Calculated properties

- AgZn2BO4 in I222: PBEsol volume 10 Å³/atom
- Sc₅Al₃ in P4/mmm: PBEsol volume 20 Å³/atom
- NbMoPd4 in Pmmm: PET-MAD-S 1.6 (machine-learned potential) volume 15 Å³/atom
- TaMo3W2Al2 in I4mm: OFR2 volume 16 Å³/atom
- Fe6CoPt in P4/mmm: PBEsol volume 12 Å³/atom
- Ga2AlAs3 in Cc: r2SCAN volume 23 Å³/atom
- GdVO3 in Pnma: PBEsol (remark: not the ground state) volume 11 Å³/atom
- Pd₆InSb in P-6m2: LDA volume 15 Å³/atom